First-principles data

hydroxylated α-Al2O3(0001) (15.3 bridging OH/nm²), intact adsorbed dicobalt hexacarbonyl tert-butylacetylene, coverage 0.73 per nm²
functional: r2SCAN on r2SCAN+rVV10 geometries
shift of the vacuum level by the adsorbate (relative to the adsorbate-free surface): 0.31 eV

bare, unpassivated (-111) surface of the monoclinic polymorph of HfO2, intact adsorbed trisilylamine, coverage 0.76 per nm²
functional: r2SCAN on r2SCAN+rVV10 geometries
remark: at best metastable, as a reacted form is lower
shift of the vacuum level by the adsorbate (relative to the adsorbate-free surface): -0.02 eV

chlorine-terminated silicon (111) with one chlorine atom on each outermost silicon atom, reacted Si2H6 (split into SiH3 (on Si) and ClH3Si (with Cl from the slab, with no bond to the surface)), coverage 0.87 per nm²
functional: r2SCAN on r2SCAN+rVV10 geometries
remark: other products may be lower
shift of the vacuum level by the adsorbate (relative to the adsorbate-free surface): -0.21 eV